Si2CN4(100) with a zirconium carbide (100) overlayer was studied in r2SCAN+rVV10 (remark: this method failed a lab check: work of separation), where its W_sep equals 1.95 J m-2.